Compound; Space group; System; Functional; Mean radial shift ⟨Δr⟩ of the defect's first neighbours (negative if inward) [Å]; Maximum atomic displacement in the host lattice [Å]
SnIn3Pd12; P4/mmm; neutral palladium vacancy defect (Vac_Pd) (site 5 of 5), 32 atoms per supercell; DFT (r2SCAN); -0.039; 0.143